Computed values

When the third transition state in the aqueous cleavage of the Si-N bond of Si(OH)2-NH in the ring Si(OH)2NH(SiH2NH)3 (a cluster model of silicon nitride) by acid hydrolysis with H3O⁺ (3 further explicit waters, etchant at 1 mol/L, associative path; at this point: Si-N breaks) is calculated with ωB97M-V/SMD//B3LYP-D4, the Si-N Wiberg bond order (bond to the leaving group) is 0.24, the intrinsic atomic orbital charge on the central Si is 1.84 e and the intrinsic atomic orbital charge on the leaving N is -0.97 e.
When the sixth transition state in the aqueous cleavage of the Si-N bond of Si(NH2)F2-NH2 (a cluster model of silicon nitride) by H3PO4 (3 further explicit waters, etchant at 1 mol/L, associative path; at this point: Si-N breaks) is calculated with ωB97M-V/SMD//B3LYP-D4, the Si-N Wiberg bond order (bond to the leaving group) is 0.06, the intrinsic atomic orbital charge on the central Si is 1.95 e and the intrinsic atomic orbital charge on the leaving N is -0.86 e.
When the fourth intermediate in the aqueous cleavage of the Si-N bond of SiF3-N(SiH3)2 (a cluster model of silicon nitride) by water (helped by ethylenediamine) (3 further explicit waters, etchant at 1 mol/L, associative path; at this point: adduct) is calculated with ωB97M-V/SMD//B3LYP-D4, the Si-N Wiberg bond order (bond to the leaving group) is 0.38, the intrinsic atomic orbital charge on the central Si is 1.90 e and the intrinsic atomic orbital charge on the leaving N is -1.10 e.
When the third transition state in the aqueous cleavage of the Si-N bond of Si(OSiH3)2(NH2)-NHSiH3 (a cluster model of silicon oxynitride) by water (3 further explicit waters, in pure water, associative path; at this point: Si-N breaks) is calculated with ωB97M-V/SMD//B3LYP-D4, the Si-N Wiberg bond order (bond to the leaving group) is 0.20, the intrinsic atomic orbital charge on the central Si is 1.84 e and the intrinsic atomic orbital charge on the leaving N is -0.96 e.